- w-aluminum nitride, lithium dopant on an aluminum site, charge -1, spin 1/2, about C3v symmetry, nucleus: Al with 4 N at 1.82 to 1.92 Å, 3.77 Å from the atom with the most spin, mean of 6 alike: HSE06 ²⁷Al C_Q -6.95 MHz, asymmetry of the EFG tensor 0.38, ∫(ρ↑ − ρ↓) dV over the atom's Voronoi cell -0.001 electrons
- alpha-Al2O3 (R-3c), Ca on Al's site next to Ge on Al's site, charge +2, spin 1, about C1 symmetry, nucleus: Al with 6 O at 1.80 to 2.19 Å, 2.19 Å from the atom with the most spin: DD-PBE0 on HSE06 geometries ²⁷Al C_Q -6.79 MHz, ∫(ρ↑ − ρ↓) dV over the atom's Voronoi cell -0.008 electrons
- ordered Hf0.5Zr0.5O2 (Pc, no. 7), aluminum dopant on a zirconium site paired with a lanthanum dopant on a zirconium site, polar orthorhombic phase, Hf and Zr in alternate (001) planes, charge -1, spin 1/2, about C1 symmetry, nucleus: Al with 4 O at 1.82 to 1.87 Å, part of the defect, 2.82 Å from the atom with the most spin: PBEsol on HSE06 geometries (remark: this charge is never the stable one) ²⁷Al C_Q -8.81 MHz, ∫(ρ↑ − ρ↓) dV over the atom's Voronoi cell -0.004 electrons